AgCuSc2Te4 (R3m), temperature: 900, bands: hse06, carriers: electrons, doping: 19 by AMSET without the carriers' screening of phonons (r²SCAN's bands fitted to HSE06's, with spin-orbit coupling) => Seebeck coefficient with 10¹⁹ electrons per cm³ at 900 K by AMSET -462 μV/K, peak power factor with electrons at 900 K by AMSET 26.9 μW/(cm K²), peak power factor with electrons at 900 K by AMSET along the best axis 39.3 μW/(cm K²), ratio of the best axis's peak power factor with electrons at 900 K by AMSET to the worst axis's at that doping 13.7, peak figure of merit with electrons at 900 K for an assumed lattice 1.29
NiCoSc₂ (Fm3̄m) by r²SCAN+rVV10 => volume 15.6 Å³ per atom
Ni₃Hg₂O₈ (C2/m), temperature: 900, bands: hse06, carriers: electrons, doping: 19 by strained cells' stresses (r²SCAN+U) => longitudinal modulus, as AMSET was given it 217 GPa
Ta2Zn3Al14Ge (R-3m) by r2SCAN meta-GGA => energy above competing phases 130 meV/atom, states at Fermi level 0.38 per eV per atom